Computed values

Compound, Symmetry, System, Functional, Remark, Result
electron-induced dipolar dissociation (DD) of an isolated As(NH₂) molecule into As⁺ and [NH₂]⁻, -, -, PBE0-D3(BJ)//ωB97X-D3(BJ), not checked against measurements; a ground state's spin is unsure; an atom's spin-orbit lowering may be too small, 0 K thermochemical threshold energy 11.92 eV
an isolated pair of neutral Al and Se atoms, -, "lowest electronic state found, relative to the separate atoms", scalar-relativistic Hartree-Fock, not checked against measurements, interatomic potential at 2 Å -1.908 eV
gas-phase dissociation Ru(EtCp)Me(CO)2 → RuMe(CO)2 + EtCp, -, -, PBE0-D3(BJ)//ωB97X-D3(BJ), not checked against measurements, D_0 4.10 eV
amorphous HfO₂ with 6.7 OH/nm², -, "reaction [C6H5N]H* + Hf(OtBu)4 → [C6H5N]Hf(OtBu)3* + tBuOH (Hf(OtBu)4 = tetrakis(tert-butoxo)hafnium) at a full inhibitor layer of aniline (bound by aniline + OH* → C6H6N* + H2O; 4.2 per nm²), 1.19 nm² surface unit cell, gas-phase pressure of 10 Pa", transition-state theory on optB88-vdW//r2SCAN+rVV10, "not checked against measurements; crowded by its periodic images; from a constrained structure, not a true saddle; one patch of a glass that a learned potential made; the products lie above the transition state; with estimated vibrations", "log10 of the net rate per site in s⁻¹ at 150 °C, for this reaction in the absence of competing ones -27.1; log10 of the net rate per site in s⁻¹ at 250 °C, for this reaction in the absence of competing ones -23.5; log10 of the net rate per site in s⁻¹ at 350 °C, for this reaction in the absence of competing ones -21.0"
amorphous In-Zn oxide (In:Zn = 2:1), -, "In atom (neighbours O at 2.15, 2.15, 2.22, 2.33 and 2.44 Å; H at 1.91 Å; nearest metal Zn at 3.16 Å; 1.91 Å from the defect) at interstitial H (charge -1; as H on metal; nearest metals In at 1.9 Å, In at 2.1 Å, In at 3.6 Å, In at 3.7 Å and In at 3.8 Å)", LAK ΔSCF on r2SCAN geometries, "not checked against measurements; a learned potential made the glass; usually not the lowest form at this charge; without the cell's charged background, about 0.2 eV higher per unit of positive charge", "EB(In 3d) − ⟨EB(In 3d, defect-free film)⟩ 0.00 eV"
bare (100) face of TiN, -, "dichlorobis(cyclopentadienyl)hafnium adsorbed, 1.16 nm² of surface per supercell", rev-vdW-DF2//r2SCAN+rVV10, not checked against measurements, "adsorption energy of the intact molecule, negative when bound -1.02 eV"
gas-phase reaction PH2(SMe) → PH + MeSH, -, -, PBE0-D3(BJ), not checked against measurements, "molar enthalpy of reaction, Δ_rH_m, at 298 K 232.6 kJ/mol; reaction entropy ΔSr (298 K, 1 bar) 150 J/(mol K)"
C adlayer on CsCl-type RuSi (110) with a mixed Ru–Si termination, -, slab area 0.97 × 10⁻¹⁴ cm² per cell, RPBE//rev-vdW-DF2, not checked against measurements; the surface itself rearranges, "average formation energy per adsorbate at a coverage of 5.1 nm⁻², relative to gas-phase CH₄ and H₂ 2.99 eV; average formation energy per adsorbate at a coverage of 13.4 nm⁻², relative to gas-phase CH₄ and H₂ 3.08 eV"
gas-phase addition pathway from MoOF₄ + HCl to Mo(OH)ClF₄, -, -, r2SCAN-D4//ωB97X-D3(BJ), not checked against measurements, H(products) − H(reactants) at 298 K 34.8 kJ/mol
"antipolar o-Hf₀.₅Zr₀.₅O₂ (100) film (Pbca, freestanding, 6 cation layers thick)", -, "hkl relative to a 10.0 Å × 5.2 Å × 5.1 Å cell, alternating Hf and Zr cation planes, each surface covered with 4 H₂O per 27 Å² cell", PBEsol on r2SCAN+rVV10 geometries, not checked against measurements, "energy above the monoclinic bulk (space group P21/c), with H₂O referenced to the free molecule at 0 K -250.4 meV per cation; energy of the parent bulk crystal relative to the bulk monoclinic (P21/c) phase 40.9 meV per cation"
gas-phase dissociative ionization e⁻ + ZrCp2Cl → ZrCpCl⁺ + Cp + 2 e⁻, -, -, PBE0-D3(BJ)//ωB97X-D3(BJ), not checked against measurements, 0 K thermochemical threshold energy 10.72 eV
first transition state in the aqueous cleavage of the Si-O bond of SiF2-O in the ring SiF2O(SiH2O)3 (a cluster model of SiO2) by OH⁻, -, "3 further explicit waters, etchant at 1 mol/L, associative path; at this point: Si-O forms and H transfer", ωB97M-V/SMD//B3LYP-D4, -, WBI of the Si–O bond to the leaving group 0.73; IAO partial charge of the central Si 2.02 e; IAO atomic charge on the departing O atom -1.01 e; Wiberg index for the partially formed Si-O bond 0.18
dissociation of adsorbed CH₃CH(CH₃)OH into adsorbed CH₃C(CH₃)OH and H on Ru(0001) at an EtCp precoverage of 1.9 nm⁻², -, slab area 1.59 × 10⁻¹⁴ cm² per cell, r2SCAN+rVV10//rev-vdW-DF2, the same calculation in rev-vdW-DF2 missed its lab check on clean surfaces' barriers, activation energy (Ea) relative to the adsorbed reactant state 1.03 eV
a free-standing (001) film of 6 cation layers cut from polar orthorhombic (Pca21) ZrO2, -, "polar axis c, with 3 H2O taken up on each face and 1 × (H⁺ taken off on the positive face and H⁺ added on the negative face) per 27 Å² cell", PBEsol on r2SCAN+rVV10 geometries, not checked against measurements; some molecules are loosely bound and turn easily; sensitive to the arrangement of H, vacuum level (VL) offset of the +P face with respect to the −P face 0.86 eV
SiCl2 adsorbed on Ni(111), -, -, r2SCAN+rVV10//rev-vdW-DF2, the same calculation in rev-vdW-DF2 missed its lab check, "adsorption energy, with more negative values meaning stronger binding -3.30 eV; formation energy referenced to gas-phase HCl, SiH₄ and H₂ -3.21 eV"
pristine Ir(111), -, "Cl atom (in Cl3Hf; bonded to Hf; one of 2 alike) of the adsorbed product of the step HfCl4 → HfCl3* + Cl*, areal coverage of 0.98 per square nanometer", r2SCAN ΔSCF on r2SCAN+rVV10 geometries, not checked against measurements; the product may have lower forms, "Cl 2p3/2 XPS chemical shift referenced to Cl bonded to Hf in the free HfCl₄ molecule after addition of the adsorbate-free surface's work function -2.42 eV; initial-state contribution to the Cl 2p3/2 core-level shift relative to Cl bonded to Hf in gas-phase HfCl₄, with the work function of the adsorbate-free surface added -0.42 eV; Cl 2p3/2 core-level shift minus its initial-state part, both relative to Cl bonded to Hf in gas-phase HfCl₄ and with the adsorbate-free surface work function added -2.00 eV"
the reaction BCl* → B* + Cl* on Mo(111), -, -, harmonic transition-state theory on r2SCAN+rVV10//rev-vdW-DF2, the same calculation in rev-vdW-DF2 missed its lab check on barriers; the saddle has no imaginary mode on a rigid slab; the saddle is mainly another motion than the bond's breaking, decadic logarithm of the forward rate coefficient in s⁻¹ at 200 °C 12.6; decadic logarithm of the forward rate coefficient in s⁻¹ at 300 °C 12.6; decadic logarithm of the forward rate coefficient in s⁻¹ at 400 °C 12.6; log10 of the backward rate constant in site⁻¹ s⁻¹ at 300 °C and unit coverages 3.5
gaseous HfH2Cl, -, name: chlorodihydridohafnium, binary-encounter-Bethe (BEB) theory on Hartree-Fock orbitals with an ωB97M-V threshold, not checked against measurements; Hartree-Fock's electronic state may differ from DFT's, "σ_ion (total, electron impact, 8 eV) 0.0133 Å²; σ_ion (total, electron impact, 10 eV) 0.275 Å²; σ_ion (total, electron impact, 12 eV) 0.609 Å²; σ_ion (total, electron impact, 15 eV) 1.99 Å²; σ_ion (total, electron impact, 20 eV) 4.36 Å²; σ_ion (total, electron impact, 30 eV) 6.97 Å²"
MgCl₂ surface with (101̄4) orientation, -, "reaction Mg(OCH3)2* → Mg vacancy + Mg(OCH3)2(g) at a top Mg atom (originally bonded to 5 Cl), periodic surface cell, 1.56 nm² in area", RPBE//r2SCAN+rVV10, not checked against measurements, etch product desorption energy 2.86 eV
a shorted capacitor of wurtzite AlN (0001) between W(110) electrodes, -, "6 cation planes thick, bcc W strained to fit the film, abrupt single-domain model", LDA on r2SCAN+rVV10 geometries, the same calculation in HSE06 missed its lab check; the film is so thin that its interfaces distort its middle, electron barrier height for polarization directed away from the interface 1.75 eV; electron injection barrier at the electrode to which the polarization points 2.57 eV; Φp (P pointing away from the interface) 2.60 eV; hole Schottky barrier height with polarization pointing toward the interface 1.78 eV
polar Pca2_1 ZrO₂(001) slab between the (110) faces of two tantalum electrodes shorted together, -, "8-cation-layer film, bcc-Ta strained to the film lattice, abrupt monodomain model, polarization referenced to the cubic fluorite phase", LDA on r2SCAN+rVV10 geometries, not checked against measurements, out-of-plane internal field E_int in the film (positive if parallel to the polarization) 0.9 MV/cm
"trisilylamine adsorbed on Si0.5Ge0.5(100)-(2×1), with one Cl on each dimer atom", -, "coverage 0.82 per nm², reacted: split into Si3NH8Cl (with Cl from the surface, unbound) and H (on Ge), 1 Si-H bond opened", r2SCAN+rVV10, not checked against measurements; one random arrangement of the alloy; other products may be lower, adsorption energy of the reacted state relative to the gas-phase molecule (negative if exothermic) -0.83 eV
gaseous GaCl2(NMe3), -, name: dichloro(trimethylamine)gallium, ωB97X-D3(BJ), -, E_ZPE 3.453 eV
LaOs₄B₄, "P4₂/n, #86", crystal structure from r2SCAN, HSE06 + Boltzmann transport with a constant mean free path, the same calculation in r2SCAN missed its lab check, Hall carrier density at 295 K from the absolute value of the average Hall coefficient 1.18 ×10²² cm⁻³; μH/λ at 295 K (mean free path λ in nm) 2.55 cm² V⁻¹ s⁻¹